Simulation summary

Task: estimate the DFT (PBEsol) result for the neutral point defect V_{Si} in Ru₅Si₃ in P6₃/mcm, hexagonal (32-atom supercell, Si-rich conditions).
Answer: formation energy 3.06 eV

Q: What does DFT (r2SCAN) give for Sb substituting for Sn (next to 11 Ag and 1 Sn) in Ag8Sn3 in C2/m (1 in 9)?
A: The substitution energy is 0.12 eV.

Q: What does r2SCAN+rVV10 give for an atomically thin sheet of C₃NH₅Br in P1̄, triclinic (2L) (remark: doubtful)?
A: The mean electron effective mass is 2.73 m_e.

Task: estimate the DFT (r2SCAN) result for NaHF₂ in Pnnm, orthorhombic.
Answer: formation energy -2.41 eV/atom
Experimentally, NaHF2 (R-3m) has a formation enthalpy of -915.1 kJ/mol (298 K).

Task: estimate the DFT (r2SCAN) result for Sc₂ZrNiAu₂Al₃(0 1 0) surface in Amm2, orthorhombic (d_slab = 12.5 Å).
Answer: surface energy 1.74 J/m2

Q: What does PBEsol+DMFT give for K₂NbCl₆ in P3̄m1, trigonal?
A: The largest lasting moment of a d shell in the paramagnet is 0.910 μB and the largest instantaneous moment of a d shell is 1.595 μB.

Task: estimate the PET-OMAD-S (machine-learned potential) result for Zr₆N₆TeS₂ in P3̄1m, trigonal.
Answer: transverse speed of sound in a polycrystal 3.608 km/s and elastic Debye temperature 485.4 K

Q: What does DFT (r2SCAN) give for AuAsTe(0 0 1) surface in C2/m, monoclinic (d_slab = 19.7 Å)?
A: The surface energy is 0.13 J/m2.

Q: What does WC give for Ti₃AlO(1 1 0) surface in Cmcm, orthorhombic (d_slab = 5.8 Å)?
A: The work function is 3.06 eV.

Task: estimate the optB88-vdW result for the neutral point defect Mg_{Ru} in Mg₂RuH₆ in Fm3̄m, cubic (72-atom supercell, referenced to the pure elements) (remark: doubtful: it includes the strain energy of another functional's geometry).
Answer: formation energy 2.94 eV

Q: What does DFT-LDA give for Rb₅AgAs₂(112̄0) surface in R3̄m, rhombohedral (d_slab = 8.9 Å) (remark: doubtful: it includes the strain energy of another functional's geometry)?
A: The surface energy is 0.37 J/m2.

Task: estimate the hybrid DFT (HSE06) result for LaNi₂Pt₂Ga₆ in Amm2, orthorhombic.
Answer: calculated band gap 0.00 eV

Task: estimate the DFT (PBEsol) result for TiGeO₄(1 0 0) surface in C2/m, monoclinic (d_slab = 9.3 Å).
Answer: electron affinity 4.15 eV

Q: What does r2SCAN+D4 give for BaMgO₂(1 0 0) surface in P4/nmm, tetragonal (d_slab = 7.8 Å)?
A: The electron affinity is 0.93 eV.

Q: What does hybrid DFT (HSE06) give for Mn2FePd3Ni3 in R32 (remark: not the ground state)?
A: The formation energy is -0.28 eV/atom.

Q: What does DFT (PBEsol) give for the (110) surface of SrSb2 in P21/m (9.5 Å film)?
A: The work function is 4.15 eV.